First-principles data

| crystal | space group | system | theory | remark | result |
|---|---|---|---|---|---|
| α-quartz SiO2 | P3221 | zirconium–lithium complex (Zr_{Si}–Li_{i}), charge 0, spin 1/2, about C2 symmetry, nucleus: O with 2 Si at 1.60 to 1.62 Å, 3.86 Å from the atom with the most spin, mean of 2 alike | r2SCAN on HSE06 geometries | in a test radical the isotropic part was over 25% off the all-electron value | isotropic ¹⁷O HFCC -3.11 MHz; anisotropic part b of the ¹⁷O hyperfine interaction (A∥ = a_iso + 2b) -0.21 MHz |
| bixbyite In2O3 | - | osmium-on-indium substitution (OsIn), charge +3, spin 1, on the In site with 6 O at a mean 2.19 Å, about C2 symmetry, nucleus: O with 1 Os at 1.85 Å and 3 In at 2.38 to 2.44 Å, 1.85 Å from the atom with the most spin, mean of 2 alike | DD-PBE0 on HSE06 geometries | - | isotropic ¹⁷O HFCC -4.73 MHz; anisotropic part b of the ¹⁷O hyperfine interaction (A∥ = a_iso + 2b) -9.00 MHz; ¹⁷O quadrupole coupling constant -6.01 MHz; spin-up minus spin-down electron count in the atom's Voronoi cell 0.113 electrons |
| cassiterite (SnO2) | - | mercury-on-tin substitution (HgSn), charge 0, spin 1, about D2h symmetry, nucleus: O with 2 Sn at 2.04 Å and 1 Hg at 2.13 Å, 2.13 Å from the atom with the most spin, mean of 2 alike | PBEsol on HSE06 geometries | - | isotropic ¹⁷O HFCC -31.4 MHz; anisotropic part b of the ¹⁷O hyperfine interaction (A∥ = a_iso + 2b) -15.0 MHz; ¹⁷O quadrupole coupling constant 8.24 MHz; spin-up minus spin-down electron count in the atom's Voronoi cell 0.187 electrons |
| monoclinic ZrO2 | - | tantalum–yttrium complex (TaZr–YZr), charge -1, spin 1/2, about C1 symmetry, nucleus: O with 3 Zr at 2.12 to 2.30 Å and 1 Ta at 2.19 Å, 2.19 Å from the atom with the most spin | PBEsol on HSE06 geometries | - | isotropic ¹⁷O HFCC 0.95 MHz; anisotropic part b of the ¹⁷O hyperfine interaction (A∥ = a_iso + 2b) -3.34 MHz; ¹⁷O quadrupole coupling constant -1.26 MHz; spin-up minus spin-down electron count in the atom's Voronoi cell 0.037 electrons |
| alpha-Al2O3 | R-3c | Ga on Al's site next to interstitial Cu, charge +2, spin 1/2, about C1 symmetry, nucleus: O with 4 Al at 1.89 to 2.07 Å and 1 Cu at 2.04 Å, 2.04 Å from the atom with the most spin | PBEsol on HSE06 geometries | - | isotropic ¹⁷O HFCC -3.60 MHz; anisotropic part b of the ¹⁷O hyperfine interaction (A∥ = a_iso + 2b) -4.67 MHz; ¹⁷O quadrupole coupling constant 2.03 MHz; spin-up minus spin-down electron count in the atom's Voronoi cell 0.021 electrons |
| monoclinic HfO2 | - | zirconium–hydrogen complex (Zr_{Hf}–H_{i}), charge 0, spin 1/2, about C1 symmetry, nucleus: O with 3 Hf at 2.13 to 2.21 Å and 1 Zr at 2.21 Å, 2.21 Å from the atom with the most spin | HSE06 | this charge is never the stable one | isotropic ¹⁷O HFCC -0.95 MHz; anisotropic part b of the ¹⁷O hyperfine interaction (A∥ = a_iso + 2b) -2.97 MHz; ¹⁷O quadrupole coupling constant -0.89 MHz; η_Q 0.75; spin-up minus spin-down electron count in the atom's Voronoi cell 0.038 electrons; p-orbital spin population in the atom's PAW sphere 0.006 electrons |
| β-Ga2O3 | - | iron–zinc complex (FeGa–ZnGa), charge -1, spin 5/2, on the Ga site with 4 O at a mean 1.84 Å and the Ga site with 6 O at a mean 2.00 Å, about C1 symmetry, nucleus: O with 3 Ga at 1.86 to 2.08 Å and 1 Fe at 2.07 Å, 2.07 Å from the atom with the most spin | r2SCAN on HSE06 geometries | in a test radical the isotropic part was over 25% off the all-electron value | isotropic ¹⁷O HFCC -11.3 MHz; anisotropic part b of the ¹⁷O hyperfine interaction (A∥ = a_iso + 2b) -3.06 MHz |
| A-type La2O3 | - | nitrogen–nitrogen complex (NO–NO), charge +2, spin 1, on the O site with 6 La at a mean 2.73 Å and the O site with 4 La at a mean 2.39 Å, about Cs symmetry, nucleus: O with 4 La at 2.36 to 2.42 Å, 3.15 Å from the atom with the most spin, mean of 2 alike | r2SCAN on HSE06 geometries | in a test radical the isotropic part was over 25% off the all-electron value | isotropic ¹⁷O HFCC -1.73 MHz; anisotropic part b of the ¹⁷O hyperfine interaction (A∥ = a_iso + 2b) -0.83 MHz |
| HfZrO4 | Pc | scandium–yttrium complex (ScHf–YHf), polar orthorhombic phase, Hf and Zr in alternate (001) planes, charge -1, spin 1/2, about C1 symmetry, nucleus: O with 2 Zr at 2.05 to 2.17 Å and 1 Hf at 2.16 Å, 2.82 Å from the atom with the most spin | r2SCAN on HSE06 geometries | this charge is never the stable one; in a test radical the isotropic part was over 25% off the all-electron value | isotropic ¹⁷O HFCC -4.27 MHz; anisotropic part b of the ¹⁷O hyperfine interaction (A∥ = a_iso + 2b) -2.92 MHz |
| MgO | Fm-3m | titanium–vacancy complex (TiMg–VO), charge +1, spin 1/2, about C2v symmetry, nucleus: O with 1 Ti at 2.10 Å and 5 Mg at 2.11 to 2.13 Å, 2.1 Å from the atom with the most spin, mean of 2 alike | PBEsol on HSE06 geometries | - | isotropic ¹⁷O HFCC -0.12 MHz; anisotropic part b of the ¹⁷O hyperfine interaction (A∥ = a_iso + 2b) -6.15 MHz; ¹⁷O quadrupole coupling constant 0.87 MHz; spin-up minus spin-down electron count in the atom's Voronoi cell 0.043 electrons |
| ZrSiO4 | I41/amd | hydrogen–hydrogen complex (H_{i}–H_{i}), charge +1, spin 1/2, about C1 symmetry, nucleus: O with 1 Si at 1.61 Å and 2 Zr at 2.16 to 2.21 Å, 2.16 Å from the atom with the most spin | PBEsol on HSE06 geometries | this charge is never the stable one | isotropic ¹⁷O HFCC 1.73 MHz; anisotropic part b of the ¹⁷O hyperfine interaction (A∥ = a_iso + 2b) -1.23 MHz; spin-up minus spin-down electron count in the atom's Voronoi cell 0.027 electrons |
| C-type Y2O3 | - | iron-on-yttrium substitution (FeY), charge +1, spin 2, on the Y site with 6 O at a mean 2.28 Å, about Ci symmetry, nucleus: O with 1 Fe at 1.94 Å and 3 Y at 2.39 to 2.42 Å, 1.94 Å from the atom with the most spin, mean of 2 alike | HSE06 | - | isotropic ¹⁷O HFCC -4.55 MHz; anisotropic part b of the ¹⁷O hyperfine interaction (A∥ = a_iso + 2b) 3.76 MHz; ¹⁷O quadrupole coupling constant -5.75 MHz; η_Q 0.30; spin-up minus spin-down electron count in the atom's Voronoi cell -0.002 electrons; spin-up minus spin-down s occupation in the atom's PAW sphere 0.002 electrons |